crystal & space group & theory & effective magnetic moment of the free f ion at room temperature [μB] \\
\hline
cubic EuLi₃MoN₄ & P4̄3m, #215 & the free ion's multiplets & 3.1 \\